{"formula": "LaZn2Al2", "sg": "I4/mmm", "case": "Hg substituting for Al, 1 in 10", "xc": "MVS", "average DOS within approximately ±0.4 eV of the Fermi level [states/eV per atom]": 0.308}
{"formula": "ZrCo3Si2", "sg": "#191", "case": "Ga_{Si} center, 1 in every 12 substituted", "xc": "vdW-DF2", "average DOS within approximately ±0.4 eV of the Fermi level [states/eV per atom]": 0.681}
{"formula": "ScHfRhZn", "sg": "F-43m", "case": "Fe substituting for Rh, 1 in 8", "xc": "DFT (PBEsol)", "average DOS within approximately ±0.4 eV of the Fermi level [states/eV per atom]": 0.676}
{"formula": "D03 Cu3Al", "case": "Fe_{Al} center, 1 in every 8 substituted", "xc": "r2SCAN meta-GGA", "average DOS within approximately ±0.4 eV of the Fermi level [states/eV per atom]": 0.321, "spin polarisation of the electronic states near the Fermi level [%]": -19.50, "net spin magnetic moment per cell [μB]": 3.018, "maximum local spin moment [μB]": 3.089}
{"formula": "Sr4RuFeO8", "sg": "#65", "case": "Va_{O}⁰ center (next to 1 Fe), supercell size: 28 atoms", "xc": "HSE06 hybrid DFT", "average DOS within approximately ±0.4 eV of the Fermi level [states/eV per atom]": 0.015, "net spin magnetic moment per cell [μB]": 14, "maximum local spin moment [μB]": 4.101}
{"formula": "Y2Fe3RuAs2P2", "sg": "C2", "xc": "HISS+SOC", "average DOS within approximately ±0.4 eV of the Fermi level [states/eV per atom]": 0.231, "formation energy referenced to the I4mm phases of YRu2AsP and YFe2AsP [meV per atom]": 10.88}
{"formula": "Sc3URe8", "sg": "#156", "xc": "EV93", "average DOS within approximately ±0.4 eV of the Fermi level [states/eV per atom]": 1.028, "spin polarisation of the electronic states near the Fermi level [%]": 14.18, "maximum local spin moment [μB]": 1.413}
{"formula": "Ca3Cu3Zn8", "sg": "#12", "case": "Va_{Zn}⁰ center (5-fold site), supercell size: 28 atoms", "xc": "HSE12s", "average DOS within approximately ±0.4 eV of the Fermi level [states/eV per atom]": 0.369}
{"formula": "β-MoB2", "sg": "R-3m", "case": "Cu substituting for Mo, 1 in 8", "xc": "DFT (PBEsol)", "average DOS within approximately ±0.4 eV of the Fermi level [states/eV per atom]": 0.300}
{"formula": "La3GaO", "sg": "R-3m", "xc": "DFT (PBEsol)", "average DOS within approximately ±0.4 eV of the Fermi level [states/eV per atom]": 0.695}
{"formula": "Co5CuAl6", "sg": "#65", "xc": "HSE06 hybrid DFT", "average DOS within approximately ±0.4 eV of the Fermi level [states/eV per atom]": 0.253, "spin polarisation of the electronic states near the Fermi level [%]": 2.58, "maximum local spin moment [μB]": 1.193}
{"formula": "NbRh2Al3", "sg": "P4/mmm", "case": "Zn substituting for Al (8-fold site), 1 in 12", "xc": "r2SCAN meta-GGA", "average DOS within approximately ±0.4 eV of the Fermi level [states/eV per atom]": 0.320}
{"formula": "CuAu-type NiPt", "case": "W_{Ni} center, 1 in every 16 substituted", "xc": "v2-sregTM", "average DOS within approximately ±0.4 eV of the Fermi level [states/eV per atom]": 1.161, "spin polarisation of the electronic states near the Fermi level [%]": -45.74, "net spin magnetic moment per cell [μB]": 15.66, "maximum local spin moment [μB]": 0.846}
{"formula": "ordered Sn0.5Ge0.25Si0.25", "sg": "#186", "case": "In_{Sn} center (next to 1 Ge and 3 Sn), 1 in every 16 substituted", "xc": "HSE06 hybrid DFT", "remark": "doubtful", "average DOS within approximately ±0.4 eV of the Fermi level [states/eV per atom]": 0.119}
{"formula": "Ge7Si4C", "sg": "#8", "case": "Va_{Si}⁰ center (site 3 of 4), supercell size: 36 atoms", "xc": "DFT-LDA", "average DOS within approximately ±0.4 eV of the Fermi level [states/eV per atom]": 0.161}
{"formula": "TaW2MoAs6", "sg": "#8", "case": "Ta_{As}⁰ center (next to 1 As, 1 Mo, 2 Ta and 1 W), supercell size: 30 atoms", "xc": "r2SCAN meta-GGA", "average DOS within approximately ±0.4 eV of the Fermi level [states/eV per atom]": 0.386}
{"formula": "ordered Hf0.875Ti0.125C", "sg": "#12", "xc": "BEEF-vdW", "average DOS within approximately ±0.4 eV of the Fermi level [states/eV per atom]": 0.146}
{"formula": "Fe6Ga4Si3Ge5", "sg": "Amm2", "xc": "optPBE-vdW", "average DOS within approximately ±0.4 eV of the Fermi level [states/eV per atom]": 0.448}
{"formula": "Pd9Au2Ag", "sg": "#123", "case": "N_{i}⁰ center, supercell size: 24 atoms", "xc": "DFT (PBEsol)", "average DOS within approximately ±0.4 eV of the Fermi level [states/eV per atom]": 1.064}
{"formula": "Mo3PtSe3STe4", "sg": "#8", "xc": "DFT (PBEsol)", "average DOS within approximately ±0.4 eV of the Fermi level [states/eV per atom]": 0.371, "formation energy referenced to the R3m phases of Mo3PtS4Te4 and Mo3PtSe4Te4 [meV per atom]": 1.464}
{"formula": "TaW3Se6Te2", "sg": "#156", "case": "As_{Te} center (next to 3 Ta), 1 in every 6 substituted", "xc": "TASK", "average DOS within approximately ±0.4 eV of the Fermi level [states/eV per atom]": 0.203}
{"formula": "Ti5VC3N3", "sg": "#6", "case": "Cl_{N} center (next to 5 Ti and 1 V), 1 in every 6 substituted", "xc": "HSE06 hybrid DFT", "average DOS within approximately ±0.4 eV of the Fermi level [states/eV per atom]": 0.259}
{"formula": "In2SnGeTe4", "sg": "P2/m", "xc": "HISS", "average DOS within approximately ±0.4 eV of the Fermi level [states/eV per atom]": 0.326}
{"formula": "A15 niobium-germanium", "case": "Sc_{Ge} center, 25% Sc-doped", "xc": "HSE06 hybrid DFT", "average DOS within approximately ±0.4 eV of the Fermi level [states/eV per atom]": 0.653}